First-principles data

HSE06 on r2SCAN geometries run on amorphous InGaZnO4 of low density (5.24 g/cm³), In atom (neighbours O at 2.08, 2.12, 2.16, 2.16 and 2.22 Å; nearest metal Ga at 2.89 Å; 4.59 Å from the defect) at an O vacancy (charge +1; the missing O was bonded to 1 In and 2 Zn; nearest metals Zn at 2.0 Å, In at 2.2 Å, Zn at 2.9 Å, Ga at 3.1 Å and Ga at 3.3 Å) (remark: a learned potential made the glass; it may ionize in a larger cell; this form is never the stable one in HSE06) finished: integrated s spin density within the atom's PAW sphere = 0.020 electrons, p spin population ρp inside the atom's PAW sphere = 0.005 electrons, d component of the site-projected spin magnetisation (PAW sphere) = 0.000 electrons